DFT results

We ran PBEsol on monoclinic MgGeAs₂O₈ (C2/m, monoclinic) and found that its ΔEf is -1.62 eV per atom. When tetragonal KRbCa₂AsSb (P4mm, tetragonal) is calculated with LDA (remark: doubtful: it includes the strain energy of another functional's geometry), the ΔEf is -0.85 eV per atom. We ran optB88-vdW on TiMoNiAl (F-43m) and found that its ΔEf is -0.24 eV per atom. When RbAgTl2BrCl3 (Pm) is calculated with PET-OMAD-S (machine-learned potential), the ΔEf is -1.05 eV per atom. When tetragonal ScAl₄Sb₅ (I-4, tetragonal) is calculated with PBEsol, the ΔEf is -0.14 eV per atom. When hexagonal LaAuZn (P-6m2, hexagonal) is calculated with HSE06, the ΔEf is -0.69 eV per atom. When cubic Sr₂AuSb (Fm-3m, cubic) is calculated with PBEsol, the ΔEf is -0.91 eV per atom. We ran HSE06 on orthorhombic Ti₆Mn₃TlIn₂ (Cmmm, orthorhombic) and found that its ΔEf is 0.14 eV per atom. We ran HSE06 on trigonal Au₂ZnGa₂ (P-3m1, trigonal) and found that its ΔEf is -0.20 eV per atom. We ran MACE-MPA-0 (machine-learned potential) on tetragonal AlNbO₄ (aluminum niobate) (I-4m2, tetragonal) (initial symmetry I-4m2) and found that its ΔEf is -2.84 eV per atom. We ran OFR2 on hexagonal Ta₂GeC (P6₃/mmc, hexagonal) and found that its ΔEf is -0.55 eV per atom. We ran PBEsol on hexagonal KAlSi (P-6m2, hexagonal) and found that its ΔEf is -0.01 eV per atom.